First-principles data

According to DFT-PBEsol, aktashite (Hg<sub>3</sub>Cu<sub>6</sub>As<sub>4</sub>S<sub>12</sub>) (+1.5% uniaxial deformation along [0001], cell otherwise fixed) has a calculated smallest direct gap of 0.159 eV.